Calculated properties

Compound; Symmetry; Case; Functional; Remark; Result; experiment
O6 Pd1 Sr4; R-3c; -; HSE06; -; largest eigenvalue of the κl tensor at room temperature (HSE06 + BTE) 3.93 W/m·K; -
Ca1 N2 Zn2; P-3m1; -; HSE06; -; largest eigenvalue of the κl tensor at room temperature (HSE06 + BTE) 10.85 W/m·K; -
huntite CaMg3(CO3)4; -; temperature: 300; HSE06; -; "largest eigenvalue of the κl tensor at room temperature (HSE06 + BTE) 4.30 W/m·K; HSE06-BTE average κ_lat at room temperature with no isotope scattering 3.73 W/m·K; 4ph share of the total scattering rate of heat-carrying phonons at room temperature (HSE06 phonon BTE) 30.3 %; phonon mean free path at which the normalized cumulative κL reaches 0.5 (BTE with HSE06, T = 300 K) 9.0 nm; phonon thermal conductivity along a at room temperature from the BTE with HSE06 force constants 3.40 W/m·K; lattice contribution to the thermal conductivity along b at room temperature (Boltzmann transport, HSE06 hybrid functional) 3.40 W/m·K"; -
Al1 Bi1 Cd1 Te1; R3m; -; HSE06; -; largest eigenvalue of the κl tensor at room temperature (HSE06 + BTE) 7.65 W/m·K; -
Ga1 O6 Sr2 Ta1; I4/m; temperature: 300; HSE06; -; "largest eigenvalue of the κl tensor at room temperature (HSE06 + BTE) 4.66 W/m·K; HSE06-BTE average κ_lat at room temperature with no isotope scattering 4.06 W/m·K; 4ph share of the total scattering rate of heat-carrying phonons at room temperature (HSE06 phonon BTE) 15.5 %; phonon mean free path at which the normalized cumulative κL reaches 0.5 (BTE with HSE06, T = 300 K) 2.9 nm; phonon thermal conductivity along a at room temperature from the BTE with HSE06 force constants 3.75 W/m·K; lattice contribution to the thermal conductivity along b at room temperature (Boltzmann transport, HSE06 hybrid functional) 3.75 W/m·K"; -
pyrochlore La2Sn2O7; -; -; HSE06; -; largest eigenvalue of the κl tensor at room temperature (HSE06 + BTE) 6.53 W/m·K; -
monoclinic Li2CO3; -; temperature: 300; HSE06; -; "largest eigenvalue of the κl tensor at room temperature (HSE06 + BTE) 8.93 W/m·K; HSE06-BTE average κ_lat at room temperature with no isotope scattering 7.02 W/m·K; 4ph share of the total scattering rate of heat-carrying phonons at room temperature (HSE06 phonon BTE) 31.7 %; phonon mean free path at which the normalized cumulative κL reaches 0.5 (BTE with HSE06, T = 300 K) 35.6 nm; phonon thermal conductivity along a at room temperature from the BTE with HSE06 force constants 8.36 W/m·K; lattice contribution to the thermal conductivity along b at room temperature (Boltzmann transport, HSE06 hybrid functional) 7.60 W/m·K"; thermal conductivity 1.463 W/(m K) (solid)
Be2PbGeAs4; I-4; temperature: 300; HSE06; -; "largest eigenvalue of the κl tensor at room temperature (HSE06 + BTE) 23.69 W/m·K; HSE06-BTE average κ_lat at room temperature with no isotope scattering 22.50 W/m·K; 4ph share of the total scattering rate of heat-carrying phonons at room temperature (HSE06 phonon BTE) 6.8 %; phonon mean free path at which the normalized cumulative κL reaches 0.5 (BTE with HSE06, T = 300 K) 374.9 nm; phonon thermal conductivity along a at room temperature from the BTE with HSE06 force constants 23.69 W/m·K; lattice contribution to the thermal conductivity along b at room temperature (Boltzmann transport, HSE06 hybrid functional) 23.69 W/m·K"; -
Be2 Se1 Te1; I-42d; -; HSE06; -; largest eigenvalue of the κl tensor at room temperature (HSE06 + BTE) 46.80 W/m·K; -
3R delafossite YCuO2; -; temperature: 300; HSE06; -; "largest eigenvalue of the κl tensor at room temperature (HSE06 + BTE) 36.74 W/m·K; 4ph share of the total scattering rate of heat-carrying phonons at room temperature (HSE06 phonon BTE) 8.6 %; phonon mean free path at which the normalized cumulative κL reaches 0.5 (BTE with HSE06, T = 300 K) 188.6 nm"; -
Cd2 Cu1 In1 S4; I-42m; -; HSE06; -; largest eigenvalue of the κl tensor at room temperature (HSE06 + BTE) 8.34 W/m·K; -
B2 O6 Sc1 Y1; R-3; temperature: 300; HSE06; -; "largest eigenvalue of the κl tensor at room temperature (HSE06 + BTE) 10.11 W/m·K; HSE06-BTE average κ_lat at room temperature with no isotope scattering 9.69 W/m·K; 4ph share of the total scattering rate of heat-carrying phonons at room temperature (HSE06 phonon BTE) 4.7 %; phonon mean free path at which the normalized cumulative κL reaches 0.5 (BTE with HSE06, T = 300 K) 37.5 nm; phonon thermal conductivity along a at room temperature from the BTE with HSE06 force constants 10.11 W/m·K; lattice contribution to the thermal conductivity along b at room temperature (Boltzmann transport, HSE06 hybrid functional) 10.11 W/m·K"; -
Al1 In1 N2; I-42d; temperature: 300; HSE06; -; "largest eigenvalue of the κl tensor at room temperature (HSE06 + BTE) 60.89 W/m·K; HSE06-BTE average κ_lat at room temperature with no isotope scattering 59.07 W/m·K; 4ph share of the total scattering rate of heat-carrying phonons at room temperature (HSE06 phonon BTE) 2.7 %; phonon mean free path at which the normalized cumulative κL reaches 0.5 (BTE with HSE06, T = 300 K) 429.0 nm; phonon thermal conductivity along a at room temperature from the BTE with HSE06 force constants 60.89 W/m·K; lattice contribution to the thermal conductivity along b at room temperature (Boltzmann transport, HSE06 hybrid functional) 60.89 W/m·K"; -
Al1 H1 O2; Pmn2_1; -; HSE06; -; largest eigenvalue of the κl tensor at room temperature (HSE06 + BTE) 38.53 W/m·K; -
Bi3 Mo2 O12 Sc1; C2/c; -; HSE06; -; largest eigenvalue of the κl tensor at room temperature (HSE06 + BTE) 1.83 W/m·K; -
orthorhombic MgGeN2; Pna2_1; temperature: 300; HSE06; -; "largest eigenvalue of the κl tensor at room temperature (HSE06 + BTE) 69.41 W/m·K; HSE06-BTE average κ_lat at room temperature with no isotope scattering 73.82 W/m·K; 4ph share of the total scattering rate of heat-carrying phonons at room temperature (HSE06 phonon BTE) 2.0 %; phonon mean free path at which the normalized cumulative κL reaches 0.5 (BTE with HSE06, T = 300 K) 293.0 nm; phonon thermal conductivity along a at room temperature from the BTE with HSE06 force constants 64.09 W/m·K; lattice contribution to the thermal conductivity along b at room temperature (Boltzmann transport, HSE06 hybrid functional) 67.29 W/m·K"; -
N3 W1 Y1; C2/c; -; HSE06; -; largest eigenvalue of the κl tensor at room temperature (HSE06 + BTE) 10.98 W/m·K; -
sigma-Ni2P2O7; -; temperature: 300; HSE06; without scattering by spins; "largest eigenvalue of the κl tensor at room temperature (HSE06 + BTE) 3.01 W/m·K; HSE06-BTE average κ_lat at room temperature with no isotope scattering 2.65 W/m·K; phonon thermal conductivity along a at room temperature from the BTE with HSE06 force constants 2.83 W/m·K; lattice contribution to the thermal conductivity along b at room temperature (Boltzmann transport, HSE06 hybrid functional) 2.60 W/m·K; c-axis κl at room temperature obtained by solving the BTE at the HSE06 level 2.40 W/m·K"; -
Ge1 N4 Sn1 Zn2; Pmn2_1; -; HSE06; -; "largest eigenvalue of the κl tensor at room temperature (HSE06 + BTE) 50.05 W/m·K; κL enhancement of the isotopically pure crystal over natural abundance at room temperature in HSE06 7.8 %"; -
α-Al2O3; R-3c; temperature: 300; HSE06; -; "largest eigenvalue of the κl tensor at room temperature (HSE06 + BTE) 38.08 W/m·K; HSE06-BTE average κ_lat at room temperature with no isotope scattering 35.74 W/m·K; 4ph share of the total scattering rate of heat-carrying phonons at room temperature (HSE06 phonon BTE) 3.1 %; phonon mean free path at which the normalized cumulative κL reaches 0.5 (BTE with HSE06, T = 300 K) 49.0 nm; phonon thermal conductivity along a at room temperature from the BTE with HSE06 force constants 34.49 W/m·K; lattice contribution to the thermal conductivity along b at room temperature (Boltzmann transport, HSE06 hybrid functional) 34.49 W/m·K"; thermal conductivity 0.3 W/(cm K) (corundum, in the basal plane, 298 K)
O20 Sn7 Ti3; Amm2; temperature: 300; HSE06; -; "largest eigenvalue of the κl tensor at room temperature (HSE06 + BTE) 7.18 W/m·K; HSE06-BTE average κ_lat at room temperature with no isotope scattering 6.74 W/m·K; 4ph share of the total scattering rate of heat-carrying phonons at room temperature (HSE06 phonon BTE) 14.5 %; phonon mean free path at which the normalized cumulative κL reaches 0.5 (BTE with HSE06, T = 300 K) 29.7 nm; phonon thermal conductivity along a at room temperature from the BTE with HSE06 force constants 7.18 W/m·K; lattice contribution to the thermal conductivity along b at room temperature (Boltzmann transport, HSE06 hybrid functional) 6.89 W/m·K"; -
Ca3 O7 Sn2; Cmc2_1; temperature: 300; HSE06; -; "largest eigenvalue of the κl tensor at room temperature (HSE06 + BTE) 5.22 W/m·K; HSE06-BTE average κ_lat at room temperature with no isotope scattering 4.81 W/m·K; 4ph share of the total scattering rate of heat-carrying phonons at room temperature (HSE06 phonon BTE) 8.7 %; phonon mean free path at which the normalized cumulative κL reaches 0.5 (BTE with HSE06, T = 300 K) 42.7 nm; phonon thermal conductivity along a at room temperature from the BTE with HSE06 force constants 4.16 W/m·K; lattice contribution to the thermal conductivity along b at room temperature (Boltzmann transport, HSE06 hybrid functional) 4.97 W/m·K"; -
As2 O6 Sr1; P-31m; temperature: 300; HSE06; -; "largest eigenvalue of the κl tensor at room temperature (HSE06 + BTE) 17.46 W/m·K; HSE06-BTE average κ_lat at room temperature with no isotope scattering 13.94 W/m·K; 4ph share of the total scattering rate of heat-carrying phonons at room temperature (HSE06 phonon BTE) 5.0 %; phonon mean free path at which the normalized cumulative κL reaches 0.5 (BTE with HSE06, T = 300 K) 30.5 nm; phonon thermal conductivity along a at room temperature from the BTE with HSE06 force constants 17.46 W/m·K; lattice contribution to the thermal conductivity along b at room temperature (Boltzmann transport, HSE06 hybrid functional) 17.46 W/m·K"; -
GaAl4Sb5; Imm2; -; HSE06; -; largest eigenvalue of the κl tensor at room temperature (HSE06 + BTE) 44.79 W/m·K; -
Al4 As1 Sb3; I-42m; temperature: 300; HSE06; -; "largest eigenvalue of the κl tensor at room temperature (HSE06 + BTE) 42.20 W/m·K; HSE06-BTE average κ_lat at room temperature with no isotope scattering 41.76 W/m·K; 4ph share of the total scattering rate of heat-carrying phonons at room temperature (HSE06 phonon BTE) 16.0 %; phonon mean free path at which the normalized cumulative κL reaches 0.5 (BTE with HSE06, T = 300 K) 380.4 nm; phonon thermal conductivity along a at room temperature from the BTE with HSE06 force constants 42.20 W/m·K; lattice contribution to the thermal conductivity along b at room temperature (Boltzmann transport, HSE06 hybrid functional) 42.20 W/m·K"; -
O'3-NaNiO2; -; temperature: 300; HSE06; without scattering by spins; "largest eigenvalue of the κl tensor at room temperature (HSE06 + BTE) 32.85 W/m·K; HSE06-BTE average κ_lat at room temperature with no isotope scattering 17.81 W/m·K; phonon thermal conductivity along a at room temperature from the BTE with HSE06 force constants 11.84 W/m·K; lattice contribution to the thermal conductivity along b at room temperature (Boltzmann transport, HSE06 hybrid functional) 32.85 W/m·K; c-axis κl at room temperature obtained by solving the BTE at the HSE06 level 7.85 W/m·K"; -
LiNbO3-type LiTaO3; -; temperature: 300; HSE06; -; "largest eigenvalue of the κl tensor at room temperature (HSE06 + BTE) 7.26 W/m·K; HSE06-BTE average κ_lat at room temperature with no isotope scattering 5.97 W/m·K; 4ph share of the total scattering rate of heat-carrying phonons at room temperature (HSE06 phonon BTE) 7.6 %; phonon mean free path at which the normalized cumulative κL reaches 0.5 (BTE with HSE06, T = 300 K) 17.2 nm; phonon thermal conductivity along a at room temperature from the BTE with HSE06 force constants 5.31 W/m·K; lattice contribution to the thermal conductivity along b at room temperature (Boltzmann transport, HSE06 hybrid functional) 5.31 W/m·K"; thermal conductivity 4.4 W/(m K) (trigonal)
Mg3 N4 W1; Pmn2_1; -; HSE06; -; largest eigenvalue of the κl tensor at room temperature (HSE06 + BTE) 39.21 W/m·K; -
Ca3AlAs3; Pnma; -; HSE06; -; largest eigenvalue of the κl tensor at room temperature (HSE06 + BTE) 3.48 W/m·K; -
Ir2 Ru1 Te6; C2/m; temperature: 300; HSE06; "without scattering by electrons; metallic, and in good metals electrons carry most of the heat; the lattice part leaves out scattering by electrons, so may be too high"; "largest eigenvalue of the κl tensor at room temperature (HSE06 + BTE) 30.01 W/m·K; HSE06-BTE average κ_lat at room temperature with no isotope scattering 18.43 W/m·K; phonon thermal conductivity along a at room temperature from the BTE with HSE06 force constants 12.26 W/m·K; lattice contribution to the thermal conductivity along b at room temperature (Boltzmann transport, HSE06 hybrid functional) 30.01 W/m·K; c-axis κl at room temperature obtained by solving the BTE at the HSE06 level 9.48 W/m·K"; -
Mg3ZnS4; I-42m; temperature: 300; HSE06; -; "largest eigenvalue of the κl tensor at room temperature (HSE06 + BTE) 16.67 W/m·K; HSE06-BTE average κ_lat at room temperature with no isotope scattering 17.05 W/m·K; 4ph share of the total scattering rate of heat-carrying phonons at room temperature (HSE06 phonon BTE) 8.8 %; phonon mean free path at which the normalized cumulative κL reaches 0.5 (BTE with HSE06, T = 300 K) 89.9 nm; phonon thermal conductivity along a at room temperature from the BTE with HSE06 force constants 16.67 W/m·K; lattice contribution to the thermal conductivity along b at room temperature (Boltzmann transport, HSE06 hybrid functional) 16.67 W/m·K"; -
Se1 Si1; Cmc2_1; temperature: 300; HSE06+D3; -; "largest eigenvalue of the κl tensor at room temperature (HSE06 + BTE) 18.17 W/m·K; HSE06-BTE average κ_lat at room temperature with no isotope scattering 11.93 W/m·K; 4ph share of the total scattering rate of heat-carrying phonons at room temperature (HSE06 phonon BTE) 17.0 %; phonon mean free path at which the normalized cumulative κL reaches 0.5 (BTE with HSE06, T = 300 K) 27.6 nm; phonon thermal conductivity along a at room temperature from the BTE with HSE06 force constants 18.17 W/m·K; lattice contribution to the thermal conductivity along b at room temperature (Boltzmann transport, HSE06 hybrid functional) 1.67 W/m·K"; -